Q: What does DFT-LDA give for boron nitride (BN) in P$\bar{6}$m2, no. 187 (remark: doubtful)?
A: The harmonic mean of the directional hole effective masses is 0.900 m₀.

Q: What does optB88-vdW give for Ga$_{3}$O$_{6}$Sc in R$\bar{3}$, no. 148 (remark: doubtful)?
A: The harmonic mean of the directional hole effective masses is 2.250 m₀.

Task: estimate the DFT (PBE) result for BrCl$_{2}$Mg$_{6}$P$_{3}$ in R32, no. 155 (remark: doubtful).
Answer: harmonic mean of the directional hole effective masses 0.553 m₀

Task: estimate the DFT (PBE) result for Cs2AgSbCl6 double perovskite in Fm-3m.
Answer: harmonic mean of the directional hole effective masses 0.378 m₀

Q: What does r2SCAN meta-GGA give for Al$_{2}$In$_{3}$N$_{6}$Sc in Cm, no. 8 (remark: doubtful)?
A: The harmonic mean of the directional hole effective masses is 1.132 m₀.

Q: What does PBE+D3(BJ) give for β-indium monoselenide?
A: The harmonic mean of the directional hole effective masses is 0.122 m₀.
In experiments on InSe (hexagonal), the hole mass is 0.5 m_e (in the basal plane).

Q: What does DFT (PBE) give for MgCdF4 in P4/mmm?
A: The harmonic mean of the directional hole effective masses is 2.050 m₀.

Q: What does r2SCAN meta-GGA give for F$_{6}$KRbZr in P$\bar{3}$m1, no. 164 (remark: doubtful)?
A: The harmonic mean of the directional hole effective masses is 7.393 m₀.